First-principles data

Crystal	Case	Theory	Remark	Reaction energy (each species adsorbed separately) [eV]
the reaction Ru(chd)(CO)3* → Ru(cyclo[CH2CHCHCHCHCH])(CO)3* + H* on Ru(10-15) precovered with 5.9 CO per nm²	1.69 nm² cell, chd: 1,3-cyclohexadiene	RPBE//rev-vdW-DF2	this method puts whole depositions too far uphill; an adsorbate's ring lies on the surface, and has nearly left its metal; an adsorbed state may be short-lived	-0.31
decomposition of Si₃H₈* to SiH₃SiH₂SiH₂* + H* over Ni/Si-terminated NiSi(111) in the presence of coadsorbed CH₂CHCH₂ (1.7 nm⁻²)	1.16 nm² of surface per periodic cell	r2SCAN+rVV10//rev-vdW-DF2	not checked against measurements	-1.43
the reaction cod* → cyclo[CH2CH2CHCHCH2CHCHCH]* + H* on Al/Cu-terminated η2-CuAl(001) (axes b < c < a)	cod: 1,5-cyclooctadiene	r2SCAN+rVV10//rev-vdW-DF2	not checked against measurements	0.30
elementary step NH₂* + O* → NH* + OH* on Ir(100)	-	r2SCAN+rVV10//rev-vdW-DF2	not checked against measurements	0.09